Simulation summary

ScO2 (space group #12) (+1.5% uniaxial deformation along [100]) was studied in BLYP (remark: without LO-TO splitting), where its top zone-centre optical mode equals 834 cm^-1.
CsHF (space group #12) (-0.75% uniaxial deformation along [100]) was studied in r²SCAN (remark: without LO-TO splitting), where its top zone-centre optical mode equals 4235 cm^-1.
Within PBE0+SOC, BiGaF6 (space group #148) (biaxially strained by +1% in the (11-20) plane) (remark: without LO-TO splitting) is found to have a top zone-centre optical mode of 603 cm^-1.
Within rVV10, Sn2SSe2Te (space group P3m1) (remark: without LO-TO splitting) is found to have a top zone-centre optical mode of 268 cm^-1.